Calculations on MnTa5 [Cmmm, No. 65] (-4.5% biaxial strain in the (001) plane) with optB88-vdW yield a computed energy gap of 0.00 eV.